| Formula | Symmetry | Case | Theory | Remark | Result |
|---|---|---|---|---|---|
| Mo (110), bare | - | bis(ethylcyclopentadienyl)ruthenium adsorbed on a full inhibitor layer of ethanol (bound by EtOH → C2H5O* + ½ H2; 5.9 per nm²), 1.54 nm² cell | transition-state theory on rev-vdW-DF2//r2SCAN+rVV10 | not checked against measurements; with estimated vibrations | log10[k_des,mol (s⁻¹)] at 150 °C 12.6 |
| pair of neutral Kr and Nb atoms in vacuum | - | lowest electronic state found, spin-unrestricted | scalar-relativistic r2SCAN | - | ⟨S²⟩(R = 2.2 Å) 8.76; ⟨S²⟩(R = 2.4 Å) 8.75; ⟨S²⟩(R = 2.6 Å) 8.75; ⟨S²⟩(R = 2.8 Å) 8.75 |
| reaction IrO(MeCp)* → Ir(MeCp)* + O* on Ir(211) | - | - | rev-vdW-DF2 | - | Ir–O distance in the transition state, breaking bond 2.44 Å; magnitude of the TS imaginary frequency with the slab atoms held fixed 165 cm^-1; net Bader charge of the adsorbate at the transition state -0.65 e; zero-point energy correction to the forward activation energy -0.03 eV |
| bare (0001)-oriented ruthenium surface | - | C atom (in C9H9O3Ru; bonded to O and Ru; one of 3 alike) of the adsorbed product of the step Ru(dmbd)(CO)3 → C9H9O3Ru* + H* (Ru(dmbd)(CO)3 dissociates at a C-H bond of one of the diene's methyls; dmbd = 2,3-dimethylbutadiene), coverage 0.99 per nm² | PBEsol ΔSCF on r2SCAN+rVV10 geometries | not checked against measurements; the product may have lower forms; a charge-transfer final state, so the main line may lie higher | C 1s core-level shift (work function of the adsorbate-free surface added) with respect to C bound to O and Ru in gaseous Ru(dmbd)(CO)3 -1.13 eV |
| non-crystalline TiO2 with 4.1 surface OH groups per square nanometer | - | tetrakis(dimethylamido)hafnium adsorbed on a full inhibitor layer of trimethoxy(propyl)silane (bound by Si(nPr)(OMe)3 + H* → SiC5H13O2* + CH4O; 2.0 per nm²), 1.46 nm² cell | HSE06-D3(BJ)//r2SCAN+rVV10 | not checked against measurements; one patch of a glass that a learned potential made | molecular adsorption energy, E(surface + molecule) − E(surface) − E(molecule) -0.96 eV |
| the gas-phase dissociative electron attachment e⁻ + InCl(OH) → In(OH) + Cl⁻ | - | - | CCSD(T)//ωB97X-D3(BJ) | not checked against measurements | thermodynamic energy threshold E_thr at 0 K -1.62 eV |
| H in the Σ = 5 (310) symmetric tilt boundary of fcc Cu, tilt axis [001] | - | interstitial, 2.47 solute atoms per nm² | DFT-r2SCAN | - | closest H-Cu approach 1.78 Å; QTAIM (Bader) atomic charge of the H solute -0.29 e; increase in normal expansion over the pure, solute-free grain boundary 0.06 Å |
| *CH3CH2CH2CH → *CH3CH2CH2C + *H on theta-CuAl2(001) (Al-terminated) | - | - | RPBE//rev-vdW-DF2 | the surface itself rearranges | forward barrier Ea,fwd, referenced to the adsorbed reactant 1.44 eV |
| Si2N2O | Cmc21 | interstitial hydrogen atom paired with an interstitial hydrogen atom, charge +1, spin 1/2, about C1 symmetry, nucleus: Si with 1 O at 1.62 Å and 3 N at 1.72 to 1.73 Å, 2.72 Å from the atom with the most spin | DD-PBE0 on HSE06 geometries | this charge is never the stable one; the isotropic part lacks core polarization | isotropic hyperfine constant a(²⁹Si) -1.23 MHz; ²⁹Si anisotropic hyperfine parameter b (with A∥ = a + 2b) -0.60 MHz |
| 180° DW on (10-10) in wurtzite-type InN | - | the zigzag inversion boundary IDB*, at +4% biaxial strain across the polar axis | HSE06 on r2SCAN+rVV10 geometries | not checked against measurements; small changes of the gap are unreliable | computed energy gap (of a single domain, on the supercell's k-mesh) 0.50 eV; computed energy gap (with the walls, on the supercell's k-mesh) 0.50 eV; upward shift of the valence band top from its single-domain position 0.00 eV; conduction band minimum relative to that of a single domain 0.00 eV |
| SiO2/Si0.75Ge0.25(110) strained to Si | - | Si atom (bonded to 3 O at 1.60 to 1.64 Å; 0.0 Å from the defect's centre; 4.3 Å into the amorphous SiO2 from the interface) at a Si dangling bond (backed by three O) (charge 0; spin moment 1 μB; 4.3 Å into the amorphous SiO2 from the interface) in a stack | DFT-HSE06 | one small model of the interface | ground-state intrinsic atomic orbital (IAO) charge on the silicon atom 1.41 e |
| slab model of the tetragonal HfO2 (112) surface (P42/nmc, free-standing, 8 cation layers) | - | indexed on a 3.6 × 3.6 × 5.2 Å cell, at +1.5% biaxial strain, bare | one-shot HSE06 on r2SCAN+rVV10 orbitals and geometries | this method missed its lab check; it may have no barrier to the lower form; only metastable; the k-mesh can miss a band edge | bulk-based ionization potential (IP) of the surface with higher E_vac 7.84 eV; ionization energy from the bulk VBM at the surface with the lower vacuum level 7.04 eV |